First-principles data

With r2SCAN+D3(BJ), we obtain for neutral nitrogen in an interstitial position in rhombohedral Ta3MoS7Se [R3m] (36-atom supercell) a largest shift of a host atom of 0.692 Å.

With DFT (r2SCAN), we obtain for a neutral silicon interstitial in monoclinic Ti3SiO8 [Pm] (24-atom supercell) a largest shift of a host atom of 0.656 Å.

Calculations on a neutral lutetium interstitial in cubic Lu4Rh7Ge6 [Im-3m] (34-atom supercell) with DFT (r2SCAN) yield a largest shift of a host atom of 1.165 Å.

With DFT (r2SCAN), we obtain for a neutral vanadium interstitial in rhombohedral Mg2VIn3S8 [R-3m] (28-atom supercell) a largest shift of a host atom of 0.559 Å.

Calculations on neutral boron in an interstitial position in hexagonal BaPtCu [P-6m2] (24-atom supercell) with DFT (r2SCAN) yield a largest shift of a host atom of 0.736 Å.

Calculations on a neutral platinum interstitial in trigonal LaPtAlO6 [P312] (27-atom supercell) with DFT (r2SCAN) yield a largest shift of a host atom of 0.361 Å.

With DFT (r2SCAN), we obtain for a neutral He interstitial in Pd9Ag2Sn [P4/mmm] (24-atom cell) a largest shift of a host atom of 0.164 Å.

With DFT (r2SCAN), we obtain for neutral oxygen in an interstitial position in tetragonal Ag7Cu [I4/mmm] (32-atom supercell) a largest shift of a host atom of 0.270 Å.

With DFT (PBEsol), we obtain for a neutral titanium interstitial in tetragonal Ti4MnSe8 [I-4m2] (26-atom supercell) a largest shift of a host atom of 2.136 Å.

With DFT (r2SCAN), we obtain for a neutral B interstitial in Ti11Sb5 [C2] (32-atom cell) a largest shift of a host atom of 0.419 Å.

Calculations on a neutral tin interstitial in orthorhombic Mg3ZnSn2O8 [Imm2] (28-atom supercell) with DFT (r2SCAN) yield a largest shift of a host atom of 1.394 Å.

Calculations on a neutral bromine interstitial in tetragonal Rb2NaScBr6 [I4/m] (30-atom supercell) with DFT (r2SCAN) yield a largest shift of a host atom of 1.409 Å.